DFT results

formula, case, method, remark, result
α-quartz SiO2(0001) slab terminated with 9.7 fluorine atoms per nm², "etch step (*O)2SiF2 + CH3F(g) → (*O)SiF3 + *OCH3 (CH3F breaking the Si-O back bond), supercell cross-section 1.44 nm²", RPBE//r2SCAN+rVV10, r2SCAN+rVV10 missed its lab check on barriers, "energy barrier from the adsorbed reactants to the transition state 3.20 eV; E(TS) − E(separated reactants) 3.34 eV; reverse activation barrier 2.13 eV; overall reaction barrier, taken as the greatest climb from any state to one after it 3.34 eV"
fluorine-passivated wurtzite ZnO(10-10) with 11.9 fluorine atoms per nm², "ligand transfer F* + Zn(C2H5)2 → C2H5* + ZnF(C2H5), which hands C2H5 to a top Zn atom (originally bonded to 4 F and 1 O), 1.34 nm^2 surface supercell", rev-vdW-DF2//r2SCAN+rVV10, "r2SCAN+rVV10 missed its lab check on barriers; its electronic state is in doubt; other bonds change too; the saddle may be that of another motion; the surface is metastable, as it has a lower form", intrinsic activation energy (relative to the adsorbed reactant) 0.26 eV; overall barrier including desorption (largest rise from any state to a later one) 0.73 eV
adsorbate-free Si(001)-(2×1) strained biaxially by +1.5% in the surface plane, "reaction PH3(g) → PH2* + H* (dissociative adsorption) at the two atoms of one dimer (bare Si and bare Si), periodic surface cell, 2.44 nm²", RPBE//r2SCAN+rVV10, r2SCAN+rVV10 missed its lab check on barriers, activation barrier from the adsorbed state 0.63 eV; apparent activation energy (TS relative to the separated reactants) -0.10 eV; barrier for the reverse reaction 1.70 eV
pristine Mo(110), "reaction [C6H5N]H* + MoOF4 → [C6H5N]MoOF3* + HF at a full inhibitor layer of aniline (bound by aniline → C6H6N* + ½ H2; 2.6 per nm²), simulation cell cross-section 1.54 nm²", rev-vdW-DF2//r2SCAN+rVV10, "not checked against measurements; its electronic state is in doubt; the adsorbed precursor is ionized, so this holds only at about one per cell", E_a from the adsorbed state 1.91 eV
H-covered diamond(001)-2×1, "reaction CH3(g) + H* → CH4(g) (abstraction by a radical) at a surface C atom, periodic surface cell, 1.01 nm²", r2SCAN+rVV10, this method missed its lab check on barriers, activation barrier from the adsorbed state 0.43 eV; apparent activation energy (TS relative to the separated reactants) 0.31 eV; backward barrier from the adsorbed products 0.56 eV; overall energy barrier including desorption (largest rise from any state to a later one) 0.43 eV
Cu(100) with 8.9 F per nm² on its terrace, "etch step *CuF + *F → CuF2(g) (the Cu is an adatom, and takes F from the terrace), 1.01 nm² cell", r2SCAN+rVV10, not checked against measurements; the saddle may be that of another motion, E_a 0.02 eV; backward barrier from the adsorbed product state 0.61 eV
pristine Ru(0001), "reaction C5H9O2* → C5H9O* + O* at a full inhibitor layer of pivalic acid (bound by tBuCOOH → C5H9O2* + ½ H2; 3.8 per nm²), simulation cell cross-section 1.57 nm²", rev-vdW-DF2//r2SCAN+rVV10, r2SCAN+rVV10 missed its lab check on layers' densities and losses, E_a 0.88 eV
pristine (100) surface of TiN, "reaction Mo(PhEt)2 → C16H19Mo* + H* (by C-H scission, on the surface's metal atoms; Mo(PhEt)2 = bis(ethylbenzene)molybdenum), simulation cell cross-section 1.16 nm²", rev-vdW-DF2//r2SCAN+rVV10, r2SCAN+rVV10 missed its lab check on barriers; crowded by its periodic images, E_a from the adsorbed state 1.20 eV
Cl-terminated Si0.5Ge0.5(100)-(2×1) (one Cl per dimer atom), "reaction Cl* + Ge2H6 → H* + GeH2(GeH3)Cl, simulation cell cross-section 1.22 nm²", r2SCAN+rVV10, "this method missed its lab check on barriers; a lower path may exist; a lower, reacted state exists; one random arrangement of the alloy", E_a from the adsorbed state 1.41 eV
amorphous Al2O3 with 7.2 OH/nm², "reaction butanal → butanal* (bound by its C and its O), simulation cell cross-section 1.11 nm²", r2SCAN+rVV10, this method missed its lab check on barriers; includes a surface proton's move; one patch of a glass that a learned potential made; the slab has a lower form, E_a from the adsorbed state 0.56 eV
amorphous HfO2 with 6.7 OH/nm², "reaction Hf(NO3)4 → Hf(NO3)3* + NO3*, simulation cell cross-section 1.19 nm²", optB88-vdW//r2SCAN+rVV10, "r2SCAN+rVV10 missed its lab check on barriers; a higher saddle may lie on the way; a lower, reacted state exists; one patch of a glass that a learned potential made", E_a from the adsorbed state 0.28 eV
Co(0001) precovered with one monolayer of H in threefold fcc hollows, "reaction aniline → C6H6N* + H* (by C-H scission), simulation cell cross-section 0.84 nm²", RPBE//r2SCAN+rVV10, r2SCAN+rVV10 missed its lab check on barriers, E_a from the adsorbed state 2.63 eV; apparent barrier (transition state vs. separated reactants) 3.01 eV